Calculated properties

DFT (r2SCAN) predicts that Ti-site Mg at the (131) twin boundary in the C54 phase of TiSi2 (one solute atom per 0.73 nm², substituted for Ti lying 0.4 Å from the boundary plane, a and c taken as the shortest and longest axes) (remark: not checked against measurements) has a ΔE_seg from a substitutional site in bulk TiSi2 (negative = attractive) of -0.13 eV.